Simulation summary

When MoB2 (P63/mmc) is calculated with time-dependent LDA, the position of the main maximum of −Im(1/ε) in TD-DFT is 25.0 eV.

When MgAgZn (Imma) is calculated with DFT (PBEsol), the net magnetic moment μ is 0.0 μ_B/atom.